At the HSE06 level, CuSi (P6_3/mmc) shows a calculated band gap E_g of 0.00 eV. At the HISS level, COTe (R3m) (pressurized to 2 GPa) shows a calculated band gap E_g of 3.50 eV.